Computed values

cubic HfPtNiZn [F-43m, no. 216], Hf-site Ti (TiHf), x_Ti = 25% by r²SCAN+rVV10 -> density of states within about 0.4 eV of the Fermi level 0.579 states/eV per atom
hexagonal VW2CN2 [P-6m2, no. 187], neutral vanadium monovacancy (v_V), 24-atom cell, μi = μi(pure element) by r²SCAN+rVV10 (remark: doubtful: it includes the strain energy of another functional's geometry) -> formation energy 2.98 eV
orthorhombic ScPtIn2 [Cmcm, no. 63], In-site Ag (AgIn), 1/16 substitution by HSE06 -> substitution energy 0.45 eV
Co8Au [I4/mmm], (001) surface, 5.3 Å film by r²SCAN -> net magnetic moment 1.72 μB per atom
Mn4ZnGaC2 [P-6m2], (11-20) surface, 4.3 Å film by PBEsol+DMFT -> largest lasting moment of a d shell in the paramagnet 2.748 μB, largest instantaneous moment of a d shell 3.091 μB
Ga7P2As5 [Cm], Se substituting for As (site 3 of 5), 1 in 10 by HSE06 -> calculated widest gap near the Fermi level 1.446 eV, calculated gap between filled and empty levels 0.000 eV
orthorhombic Hf5IrNi2 [Fmmm, no. 69], neutral antisite Ni on the Hf sublattice (NiHf) (15-fold site), 32-atom cell, μi = μi(pure element) by PET-OMat-S (machine-learned potential) -> formation energy 0.69 eV
Y2NiF8 [C2/m] by PBEsol -> lowest optical phonon at the zone centre (negative if imaginary) 107.0 cm⁻¹
hexagonal Zr4ZnInC2 [P-6m2, no. 187] by HSE06 -> density of states within about 0.2 eV of the Fermi level 0.477 states/eV per atom
tetragonal SrTiNiAs2 [I-4m2, no. 119] by r²SCAN -> volume 20.3 Å³ per atom
Hg3ZnSe4 [I-42m], (100) surface, 12.0 Å film by r²SCAN -> electron affinity 5.40 eV
cubic TiMoMn4 [F-43m, no. 216], Ti-site Ag (AgTi), 1/4 substitution by HSE06 -> density of states within about 0.4 eV of the Fermi level 0.769 states/eV per atom
orthorhombic Nb2W2Ge3Si5 [Pmm2, no. 25], Ge-site Sb (SbGe) (site 2 of 3), 1/6 substitution by r²SCAN -> substitution energy 0.96 eV
ZnAl3, (110) slab, approximately 8 Å thick, {100} in cubic notation, with cadmium replacing the outermost aluminum by r²SCAN (remark: doubtful) -> density of states within about 0.2 eV of the Fermi level 0.335 states/eV per atom
orthorhombic Co5Cu2 [Immm, no. 71] by PBEsol -> bulk modulus 216 GPa
hexagonal BaRh3Ge2 [P6/mmm, no. 191], Ba-site Y (YBa), 1/6 substitution by optB86b-vdW (remark: doubtful: it includes the strain energy of another functional's geometry) -> substitution energy -0.43 eV